orthorhombic La₂B₃C (#38) was studied in SevenNet-0 (machine-learned potential), where its highest zone-centre vibration of the computed cell equals 1403 cm⁻¹. rhombohedral In₄Ga₃PAs₆ (#160) was studied in SevenNet-0 (machine-learned potential), where its formation energy equals -0.26 eV/atom.